DFT results

PBEsol+DMFT gives CrIr2Rh [P4/mmm] a maximum dynamically screened moment of a d shell in the paramagnetic state of 1.248 Bohr magnetons and a largest instantaneous d-electron local moment of 2.395 Bohr magnetons.
PBEsol+DMFT gives VCo2Ga [Fm-3m] a maximum dynamically screened moment of a d shell in the paramagnetic state of 0.561 Bohr magnetons and a largest instantaneous d-electron local moment of 1.822 Bohr magnetons.
PBEsol+DMFT predicts that the Fe_Au defect in AuAl [Pnma] (6.25% Fe) has a maximum dynamically screened moment of a d shell in the paramagnetic state of 1.391 Bohr magnetons and a largest instantaneous d-electron local moment of 2.006 Bohr magnetons.
PBEsol+DMFT gives the Sn_As defect in SrFeRhAs2 [I-4m2] (25% Sn) a maximum dynamically screened moment of a d shell in the paramagnetic state of 0.642 Bohr magnetons and a largest instantaneous d-electron local moment of 1.915 Bohr magnetons.
PBEsol+DMFT predicts that the C_O defect (6-fold site) in SrCu2O3 [Cmmm] (8.33% C) has a maximum dynamically screened moment of a d shell in the paramagnetic state of 0.707 Bohr magnetons and a largest instantaneous d-electron local moment of 0.929 Bohr magnetons.
PBEsol+DMFT predicts that the Cd_Co defect in fcc cobalt metal (1 in 27) has a maximum dynamically screened moment of a d shell in the paramagnetic state of 0.877 Bohr magnetons and a largest instantaneous d-electron local moment of 1.660 Bohr magnetons.
PBEsol+DMFT gives Pt6Ni5Zn [Immm] a maximum dynamically screened moment of a d shell in the paramagnetic state of 0.355 Bohr magnetons, a largest instantaneous d-electron local moment of 1.066 Bohr magnetons and a mass enhancement m*/m of 1.643.
PBEsol+DMFT gives the Fe_Ta defect (site 1 of 2) in 6R-tantalum disulphide [R3m] (1 in 8) a maximum dynamically screened moment of a d shell in the paramagnetic state of 0.076 Bohr magnetons and a largest instantaneous d-electron local moment of 1.550 Bohr magnetons.
PBEsol+DMFT gives Re8CrFeSi6 [I-42m] a maximum dynamically screened moment of a d shell in the paramagnetic state of 1.377 Bohr magnetons and a largest instantaneous d-electron local moment of 2.363 Bohr magnetons.
PBEsol+DMFT predicts that the Fe_Al defect (site 2 of 2) in V8Al4CN3 [P-3m1] (8.33% Fe) has a maximum dynamically screened moment of a d shell in the paramagnetic state of 1.952 Bohr magnetons and a largest instantaneous d-electron local moment of 2.440 Bohr magnetons.
PBEsol+DMFT gives Ru substituting for Cu in chalcopyrite CuGaTe2 [I-42d] (1 in 10) a maximum dynamically screened moment of a d shell in the paramagnetic state of 2.165 Bohr magnetons and a largest instantaneous d-electron local moment of 2.385 Bohr magnetons.
PBEsol+DMFT predicts that the neutral N_i defect in Ca6FeN5 [P6_3/mcm] (24-atom cell) has a maximum dynamically screened moment of a d shell in the paramagnetic state of 2.552 Bohr magnetons and a largest instantaneous d-electron local moment of 2.821 Bohr magnetons.
PBEsol+DMFT predicts that Na4MoN2O2 [P-1] has a maximum dynamically screened moment of a d shell in the paramagnetic state of 0.000 Bohr magnetons and a largest instantaneous d-electron local moment of 1.635 Bohr magnetons.
PBEsol+DMFT gives the neutral V_Ag defect (6-fold site) in Ti3Ag3S8 [R-3m] (28-atom cell) a maximum dynamically screened moment of a d shell in the paramagnetic state of 0.016 Bohr magnetons and a largest instantaneous d-electron local moment of 1.447 Bohr magnetons.
PBEsol+DMFT predicts that Ag substituting for Mg in Mg2Ti3AlS8 [R-3m] (1 in 4) has a maximum dynamically screened moment of a d shell in the paramagnetic state of 0.651 Bohr magnetons and a largest instantaneous d-electron local moment of 1.529 Bohr magnetons.
PBEsol+DMFT predicts that Ta3Nb4Fe [P4/mmm] has a maximum dynamically screened moment of a d shell in the paramagnetic state of 0.617 Bohr magnetons and a largest instantaneous d-electron local moment of 1.927 Bohr magnetons.